First-principles data

compound & space group & case & functional & remark & result & observed \\
\hline
MgSc$_{2}$ZrO & P2/m & - & rev-vdW-DF2 & - & D(E) averaged from about 0.4 eV below to about 0.4 eV above E$_{F}$ 0.639 states/eV per atom & - \\
YLuCl$_{3}$F$_{3}$ & Fmm2 & - & DFT-PBEsol & doubtful: the cell and its end members may not have kept one structure & E$_{mix}$ (ref. YLuF$_{6}$ and YLuCl$_{6}$, both Fm$\bar{3}$m) 6.477 meV atom⁻¹ & - \\
Sc$_{6}$AlGaO & F$\bar{4}$3m & - & SevenNet-0 (machine-learned potential) & - & VRH shear modulus G 31.76 GPa; polycrystalline Young's modulus (Hill) 86.94 GPa; highest Γ-point phonon frequency of the simulation cell 344.7 cm^-1; E$_{mix}$ (ref. Sc$_{6}$Ga$_{2}$O and Sc$_{6}$Al$_{2}$O, both Fm$\bar{3}$m) -2.012 meV atom⁻¹; Hill-averaged Poisson ratio 0.368; speed of sound (longitudinal, polycrystalline) 6.331 km s⁻¹ & - \\
AgGaTe2 & I-42d & - & DFT-HSE06 & - & theoretical largest gap near E$_{F}$ 1.262 eV; theoretical HOMO-LUMO energy gap ΔE$_{HL}$ 1.262 eV & band gap 1.32 eV (chalcopyrite, 300 K) \\
BaNiGe & - & slab cut parallel to the (001) plane, about 8 Å thick, orientation given in the ordered crystal's axes, with tin in place of the outermost germanium & DFT-PBEsol & - & mean nearest-neighbor separation 2.610 Å; distance between the outermost atomic planes 7.146 Å; minimum distance d$_{min}$ from a substitution site to any atom in the rest of the slab 2.459 Å & - \\
BiSbWO$_{6}$ & Cm & - & DFT-PBEsol & doubtful: the cell and its end members may not have kept one structure & E$_{mix}$ (ref. Bi$_{2}$WO$_{6}$ and Sb$_{2}$WO$_{6}$, both C2/m) 1.879 meV atom⁻¹ & - \\
Rb$_{2}$PdO$_{2}$ & Immm & F substituting for O, on 1 of 14 sublattice sites & DFT-PBEsol & - & substitutional energy -0.42 eV & - \\
NaMgCuF$_{6}$ & P312 & neutral Cu self-interstitial, 27-atom supercell & DFT-r2SCAN & - & maximum host-atom displacement 2.043 Å & - \\
PbTi$_{3}$O$_{7}$ & P2$_{1}$/m & Ag substituting for Pb, on 1 of 4 sublattice sites & DFT-r2SCAN & - & total spin moment m$_{s}$ of the cell 1 μB; maximum local spin moment 0.417 μB & - \\
Cu$_{2}$CdGeSTe$_{3}$ & Cm & I substituting for Te (site 1 of 2), on 1 of 12 sublattice sites & DFT-r2SCAN & - & substitutional energy 0.44 eV & - \\
Cu$_{2}$SnS$_{2}$Se(110) surface & Cmc2$_{1}$ & 17.3 Å thin film & DFT-r2SCAN & - & valence band maximum below the vacuum level 5.04 eV & - \\
Mg$_{2}$Cr$_{2}$O$_{7}$ & C2/m & - & DFT-PBEsol & - & softest optical mode frequency at q = 0 (negative if unstable) 121.9 cm^-1 & - \\